crystal; space group; system; theory; volume [Å³ per atom]
ZrSiC2; P3m1; -; DFT-PBEsol; 13.2
SnGeO4; Pnc2; biaxially strained by -3% in the (001) plane; DFT-PBEsol; 10.3
HfZrSi2O8; I-4m2; -; SevenNet-0+D3(BJ) (machine-learned potential); 11.0
IrPdNi2Si2Ge2; Pm; -; DFT-r2SCAN; 14.0